Calculated properties

With DD-PBE0 on HSE06 geometries, we obtain for arsenic at the oxygen position in bixbyite indium sesquioxide (charge +2, spin 1/2, about C1 symmetry, nucleus: In with 6 O at 2.10 to 2.24 Å, 3.27 Å from the atom with the most spin) (remark: this charge is never the stable one) a ¹¹⁵In nuclear quadrupole coupling constant of 174 MHz and a N↑ − N↓ in the atom's Voronoi cell of 0.002 electrons.